DFT results

- HfSiO4 in I41/amd, -1% uniaxial strain along [110]: HSE06+BSE binding energy of the first direct exciton 1.001 eV, lowest bright exciton energy 6.630 eV, RI at 589 nm (incl. excitons) 2.013
- calcium magnesium oxide in P3121, #152: DFT (r2SCAN) crystallographic density D_x 2.890 g/cc, mean nearest-neighbor separation 2.025 Å, lattice parameter a 5.480 Å, lattice parameter c 6.388 Å, average Ca-site bond length (4 nearest neighbors) 2.309 Å